Simulation summary

Formula & Theory & Net moment without 4f moments [μB per formula unit] \\
\hline
pyrochlore iridate Nd$_{2}$Ir$_{2}$O$_{7}$ & r²SCAN & 0.00 \\